DFT results

Q: What does GAM give for the Sb(Sn) defect (site 1 of 2) in HfSn₂Pt₂S₁₀ (P3m1) (1 out of 6) (remark: doubtful: it includes the strain energy of another functional's geometry)?
A: The substitution energy E_sub is 1.0 eV.

Q: What does r2SCAN meta-GGA give for Sn substituting for Hf in Ti3Hf2C2N3 (R-3m) (1 in 8) (remark: doubtful)?
A: The substitution energy E_sub is 6.3 eV.

Task: estimate the r2SCAN meta-GGA result for the As(Pd) defect in TaPd₂ (Immm) (1 out of 18).
Answer: substitution energy E_sub 0.6 eV

Q: What does r2SCAN meta-GGA give for Ag substituting for Pt (10-fold site) in CaPt4Ga6 (P-6m2) (1 in 12) (remark: doubtful)?
A: The substitution energy E_sub is 1.6 eV.

Q: What does HSE06 hybrid DFT give for Ni substituting for Hg in stannite Cu2HgGeS4 (I-42m) (1 in 4) (remark: doubtful: it includes the strain energy of another functional's geometry)?
A: The substitution energy E_sub is -0.2 eV.

Task: estimate the PBEsol+D3(BJ) result for the Pb(Ga) defect in GaAl₅ (P3̄m1) (1 out of 4) (remark: doubtful: it includes the strain energy of another functional's geometry).
Answer: substitution energy E_sub 1.3 eV

Task: estimate the PET-OMat-S (machine-learned potential) result for the Zn(Ga) defect (site 3 of 5) in In₂Ga₅P₃Sb₄ (P1) (1 out of 15).
Answer: substitution energy E_sub 0.3 eV

Q: What does TM give for the Ga(B) defect in HfV₂B₆ (P3̄1m) (1 out of 18) (remark: doubtful: it includes the strain energy of another functional's geometry)?
A: The substitution energy E_sub is 3.7 eV.